{"formula": "orthorhombic Cs₂Te₃", "sg": "Cmc2₁", "xc": "HSE", "calculated least direct gap [eV]": 1.35, "calculated band gap with spin-orbit coupling [eV]": 1.21, "density [g/cm³]": 4.53, "energy above competing phases [meV/atom]": -24}
{"formula": "trigonal zinc titanium nitride", "sg": "P3m1", "xc": "DD-RSH-CAM with spin-orbit coupling", "calculated band gap [eV]": 2.3}
{"formula": "Y2Tc3Si", "sg": "P63/mmc", "xc": "r²SCAN+rVV10", "bulk modulus [GPa]": 164}
{"formula": "PmAl2Ge2", "sg": "P-3m1", "xc": "r²SCAN", "resistivity at 300 K [μΩ cm]": 20}
{"formula": "Cu2AlO3", "sg": "Pmmn", "xc": "HSE06, on the structure from r²SCAN+U+rVV10, of the electrons alone, at long wavelengths", "refractive index": 2.643, "birefringence": 0.510}
{"formula": "Hg2As3P", "sg": "P212121", "case": "temperature: 300", "xc": "derived from AMSET without the carriers' screening of phonons (r²SCAN's bands fitted to HSE06's, with spin-orbit coupling), and from the phonons' Boltzmann equation (r²SCAN)", "peak figure of merit with holes at 600 K for the lattice scaled from 300 K": 1.77}
{"formula": "orthorhombic CaLiMg₄Pd", "sg": "Cmcm", "xc": "GGA-PBEsol", "density [g/cm³]": 2.70, "energy above competing phases [meV/atom]": 28, "states at Fermi level [per eV per atom]": 0.54}
{"formula": "orthorhombic Br₃CaCl₂Li", "sg": "Pnma", "xc": "HSEsol", "electronic permittivity": 4.06, "lowest optical vibration at Γ [cm⁻¹]": 26, "highest vibration at Γ, with the longitudinal shift [cm⁻¹]": 402}
{"formula": "hexagonal AgCd₃(202̄1) surface", "sg": "P6̄m2", "xc": "r²SCAN", "surface energy [J/m2]": 0.6}
{"formula": "KNaTaWO6", "sg": "R3m", "xc": "r²SCAN", "resistivity at 300 K [μΩ cm]": 23}
{"formula": "tetragonal BeCPaSb", "sg": "P4/nmm", "case": "temperature: 300", "xc": "Boltzmann equation in r²SCAN", "mean lattice thermal conductivity at 300 K by the Boltzmann equation in r2SCAN [W/(m K)]": 9.13, "lattice thermal conductivity in r2SCAN at 300 K in the worst direction [W/(m K)]": 1.57, "ratio of the lattice thermal conductivity in r2SCAN at 300 K in the best direction to that in the worst": 8.2, "mean width of the phonons, as a share of their frequency, in r2SCAN at 300 K [%]": 1.1, "share of the lattice thermal conductivity that is tunnelling between modes at 300 K by the Boltzmann equation in r2SCAN [%]": 1.13}
{"formula": "wurtzite-derived zinc silicon nitride", "xc": "r²SCAN", "volume [Å³/atom]": 10}
{"formula": "monoclinic CdCu₂GeSSe₃", "sg": "Cm", "xc": "r²SCAN", "electron-phonon coupling λ with 0.05 holes per atom in r2SCAN": 0.13, "logarithmic mean energy of the phonons that couple with 0.05 holes per atom in r2SCAN [meV]": 11.2, "superconducting temperature by anisotropic theory with 0.05 holes per atom in r2SCAN [K]": 0.0, "superconducting temperature with 0.05 holes per atom in r2SCAN [K]": 0.0}
{"formula": "monoclinic GeO₄Te", "sg": "P2₁/m", "xc": "HSE", "calculated band gap [eV]": 4.8}
{"formula": "trigonal zirconium tungstate(0001) surface", "sg": "P3̄m1", "xc": "r²SCAN", "surface energy [J/m2]": 0.2}
{"formula": "ZnGa4ON4", "sg": "Imm2", "case": "(100) surface", "xc": "r²SCAN", "surface energy [J/m2]": 1.7}
{"formula": "AgCu3Pd2O6", "sg": "Pmna", "xc": "r²SCAN", "remark": "the magnetic order is undecided", "largest atomic moment [μB]": 0.59, "magnetisation [T]": 0.08}
{"formula": "orthorhombic AgCa₂O₃", "sg": "Aem2", "xc": "r²SCAN", "shear modulus [GPa]": 55, "Young's modulus [GPa]": 140}
{"formula": "monoclinic ordered SiTe₀.₅S₁.₅", "sg": "P2₁", "xc": "HSE", "calculated band gap [eV]": 3.0}
{"formula": "LiSc3Sb4", "sg": "Pm-3m", "xc": "r²SCAN", "bulk modulus [GPa]": 61}
{"formula": "hexagonal magnesium telluride", "sg": "P6₃/mmc", "case": "temperature: 300", "xc": "Boltzmann equation in PET-MAD, on a structure that the potential relaxed and DFT didn't", "share of the lattice thermal conductivity that is tunnelling between modes at 300 K by the Boltzmann equation in a learned potential [%]": 3.40, "share of the heat-carrying phonons' scattering that is by four-phonon collisions at 300 K by the Boltzmann equation in a learned potential [%]": 7.8, "free path beyond which half of the heat is carried at 300 K by the Boltzmann equation in a learned potential [nm]": 15.2, "lattice thermal conductivity along a at 300 K by the Boltzmann equation in a learned potential [W/(m K)]": 3.09, "lattice thermal conductivity along b at 300 K by the Boltzmann equation in a learned potential [W/(m K)]": 3.09, "lattice thermal conductivity along c at 300 K by the Boltzmann equation in a learned potential [W/(m K)]": 4.24}
{"formula": "Cu3AuH", "sg": "Pm-3m", "xc": "G₀W₀@r²SCAN", "lifetime of electrons at 2 eV by G0W0 [fs]": 11.3, "inelastic mean free path of electrons at 2 eV by G0W0 [nm]": 13.5, "inelastic mean free path of electrons at 5 eV by G0W0 [nm]": 3.4, "lifetime of holes at 2 eV by G0W0 [fs]": 21.3, "inelastic mean free path of holes at 2 eV by G0W0 [nm]": 3.9}
{"formula": "Y2MgHf6O16", "sg": "R-3", "xc": "HSE", "calculated least direct gap [eV]": 5.93, "calculated band gap with spin-orbit coupling [eV]": 5.90}
{"formula": "monoclinic Ag₂GeHgSSe₃", "sg": "Cm", "xc": "r²SCAN+rVV10", "formation energy [eV/atom]": -0.2}